Computed values

## Ca3NF3 [Pm-3m]
TPSSh results
computed direct gap E_g,dir: 3.149 eV

## Sc2InAlN4 [R3m]
PBEsol results
computed direct gap E_g,dir: 1.549 eV

## α-cristobalite germanium(IV) oxide [P41212], uniaxial strain ∥ [100]: +1.5%
HSE06 results
computed direct gap E_g,dir: 5.532 eV
lab value: unstrained GeO2 (rutile, P42/mnm): band gap = 4.6 eV

## Y2Sc2AlN5 [R3m], uniaxial [1-100] strain of +2%, laterally clamped
GW (G₀W₀@r2SCAN) results
computed direct gap E_g,dir: 1.809 eV